rhombohedral MgRh2Bi4 (space group R-3m, #166), substitutional Ag impurity at the Mg site, 1 of 4 replaced; r2SCAN; lattice parameter a: 4.507 angstrom; length of lattice vector c: 29.10 angstrom; doped-site bond distance d_avg, averaged over the 8 nearest neighbours: 2.982 angstrom; relative change in volume per atom: -0.212 %